Compound; Space group; System; Functional; Remark; Result
non-crystalline In–Ga–Zn oxide with [In]:[Ga]:[Zn] = 3:1:2; -; "Zn atom (bonded to 4 O; 3.32 Å from the defect) at an O vacancy with one H 2.1 Å away (charge -1; as H on metal; the missing O was bonded to 3 In; the metals nearest to the vacant site are In at 1.8 Å, In at 2.1 Å, In at 2.5 Å, In at 3.7 Å and In at 3.7 Å)"; DFT-r2SCAN; "such values missed their lab check; a learned potential made the glass; the structure isn't a minimum in HSE06; it may ionize in a larger cell; metals trap two of the electrons, and in HSE06 such forms are almost never as stable as charge +1"; "⁶⁷Zn C_Q 24.7 MHz; EFG tensor asymmetry 0.44"
zinc-blende GaP; -; defect pair of magnesium replacing gallium and zinc replacing gallium, charge -1, spin 1/2, about Cs symmetry, nucleus: P with 3 Ga at 2.33 to 2.35 Å and 1 Mg at 2.48 Å, 4.05 Å from the atom with the most spin; r2SCAN on HSE06 geometries; "probably depends on the cell's size; the isotropic part lacks core polarization"; "isotropic ³¹P hyperfine coupling constant 32.1 MHz; anisotropic part of the ³¹P hyperfine tensor, (A∥ − a_iso)/2 19.1 MHz"
manganese substituting for nickel at the coincidence interface of NiAl(110) with body-centered cubic tantalum (110); -; 0.70 nm² of interface per solute atom, supercell with 2:3 surface cells, rotation angle 0°, in-plane strains in Ta of 0.1% and 0.1%; RPBE; "the same calculation in r2SCAN missed its lab check; an idealized interface, with no sites tried inside the Ta; the conductor would break within itself first"; solute-induced change in the work of separation per solute atom in the Rice-Wang model, solute on the NiAl side after fracture (negative = embrittling) 0.14 eV
the aqueous cleavage of the Sn-O bond of Sn(OH)3-OIn(OH)2(H2O) (a cluster model of an oxide of In, Ga, Zn or Sn, such as IGZO or ITO) by H2O2 (keeping its O-O bond); -; 3 further explicit waters, etchant at 1 mol/L, a path on which the metal first binds the new group; LC-ωPBE-D3(BJ)/SMD//B3LYP-D4; "this method missed its lab check; the metal has fewer neighbors than in many solids, so may react far more easily than its film; the metal may hold too few waters; ωB97M-V's barriers on metals are below measured ones; forms with a further bridge, which can be much lower, were left out"; "effective activation Gibbs energy at 25 °C (maximum rise above the lowest preceding minimum, reactants included) 50.1 kJ/mol; base-10 logarithm of the per-bond Eyring rate in s⁻¹ at 25 °C and an etchant concentration of 1 mol L⁻¹ 4.0"
pristine monoclinic HfO2(-111); -; "F atom (in F4W; bonded to W; F-W 1.85 Å) of the adsorbed product of the step WF5* → WF4* + F* (earlier: WF6 dissociates at its bond to F), surface coverage 0.76 nm⁻²"; HSE06 ΔSCF on r2SCAN+rVV10 geometries; "its lab check passed, but had no case like this; the product may have lower forms; less sure, as electrons probably drifted into a level that the hole pulls down"; EB(F 1s) (adsorbate-free surface E_vac = 0, calibrated to one experimental line) 690.67 eV
Ni2Al3; P-3m1; vacancy-mediated molybdenum diffusion, replacing aluminum, with an aluminum-site vacancy as its partner; optB86b-vdW on r2SCAN geometries; "not checked against measurements; a lower resting form in this method isn't counted; activation energies built on it missed their lab check"; "migration barrier within the (001) plane 0.89 eV; Em (3D), upper bound 1.17 eV; highest saddle-point energy for solute jumps, relative to the most stable solute–vacancy pair 0.97 eV"
wurtzite GaN with 8.33% Cr on the cation sublattice; -; σ = 0, Ga44Cr4N48 SQS (one configuration), homogeneous P reversal, wurtzite → h-BN-like → inverted wurtzite; r2SCAN+rVV10; -; "transition-state cell volume normalized per cation site 22.10 Å³; c/a at the transition state 1.390; theoretical band gap (at the transition state) 1.01 eV"
cubic GaAs; -; defect pair of beryllium replacing gallium and tin replacing gallium, charge 0, Cs symmetry, local vibrational mode: the highest of 3; PBEsol at r2SCAN's lattice; -; ω_harm (64-site cell, 1 k-point) 498 cm-1
adsorbate-free CoSi2(111) cut to expose an intact Si-Co-Si sandwich layer; -; "surface Co atom (bonded to 7 Si, and to Si of the adsorbate; 0.6 Å below the adsorbate-free surface's top heavy atom) beside reacted SiI4 (split into I2Si (on Co and Si) and 2 × I (on Co and Si)), surface coverage 0.91 nm⁻²"; r2SCAN on r2SCAN+rVV10 geometries; other products may be lower; "ground-state Bader charge of Co -1.25 e; Bader charge of Co with the core hole (hole charge included) -0.89 e"
SiH4* → SiH3* + H* step on a CoSi(100) slab with Co/Si termination and 2.6 acac per nm² already adsorbed; -; 1.56 nm² cell, acac: acetylacetonate; r2SCAN+rVV10//rev-vdW-DF2; "not checked against measurements; the slab's lower magnetic state isn't used"; energy change of the surface reaction, each species adsorbed on its own 0.16 eV
Cu3Al; Pmmn; free-standing (010) nanofilm (thickness 1.16 nm), 9-layer slab with symmetric mixed Al/Cu termination, a shorter than b, T = 300 K, transport along [100]; RPBE on rescaled r2SCAN geometries; not checked against measurements; "ballistic conductance per unit width 13.7 G₀/nm; area-normalized ballistic conductance 0.901 ×10¹⁵ S/m²; (G_bal/A)/(G_bal/A)_bulk 0.889; bulk-normalized conductivity (CRTA, same τ as bulk) 0.924"
amorphous In-Zn oxide (In:Zn = 2:1); -; "In atom (bonded to 4 O; to 5 O without the defect; 2.52 Å from the defect) at an O vacancy (charge +2; the missing O was bonded to 1 In and 3 Zn; nearest metals Zn at 1.9 Å, Zn at 2.3 Å, Zn at 2.4 Å, In at 2.5 Å and In at 3.3 Å)"; DFT-r2SCAN; "not checked against measurements; a learned potential made the glass; without the cell's charged background, about 0.2 eV higher per unit of positive charge; with the core hole its sign may differ"; "In 1s binding energy shift in the initial-state approximation, relative to the In mean in the pristine film 0.40 eV; In 1s binding energy shift without final-state effects, relative to the same atom in the absence of the defect 0.27 eV"
adlayer of tmeda on Al-terminated NiAl(100); -; 1.0 nm² cell, tmeda: tetramethylethylenediamine; optB88-vdW//rev-vdW-DF2; not checked against measurements; "average binding energy per adsorbate at 1.0 per nm², with negative meaning bound -1.83 eV; average binding energy per adsorbate at 2.0 per nm², with negative meaning bound -1.35 eV; average binding energy per adsorbate at 3.0 per nm², with negative meaning bound -1.29 eV"
bixbyite In2O3; Ia-3; N on O's site next to Zr on In's site, in its lowest form at each charge; DD-r2SCAN; not checked against measurements; "relaxation volume in charge state 0 1.5 Å³; min. slope of formation energy vs. (001) biaxial tensile strain across orientational variants of the defect, charge 0 -28 meV/%; max. slope of formation energy vs. (001) biaxial tensile strain across orientational variants of the defect, charge 0 -9 meV/%; strain derivative of the defect formation energy for uniaxial stress along [110] (tensile strain positive), charge state 0, minimum over defect orientations -18 meV/%; highest slope of formation energy vs. tensile strain among defect orientations, uniaxial stress along [110], charge 0 -1 meV/%"
wurtzite AlN; -; defect pair of magnesium replacing aluminum and a nitrogen vacancy, charge -1, spin 1/2, about Cs symmetry, nucleus: Al with 3 N at 1.90 Å, with the most spin; r2SCAN on HSE06 geometries; the isotropic part lacks core polarization; "isotropic ²⁷Al HFCC 435 MHz; ²⁷Al anisotropic hyperfine constant b (A∥ = a + 2b) 27.2 MHz"
the reaction Rh(acac)(cod)* → Rh(acac)* + cod* on Rh(111) precovered with 10.2 H per nm²; -; 1.57 nm² cell, acac: acetylacetonate, cod: 1,5-cyclooctadiene; optB88-vdW//rev-vdW-DF2; "the same calculation in rev-vdW-DF2 missed its lab check on clean surfaces' barriers; the clean surface's value is doubtful; only an estimate, as no saddle converged"; difference in gas-referenced transition-state energy between the covered and clean surfaces (covered − clean) 0.35 eV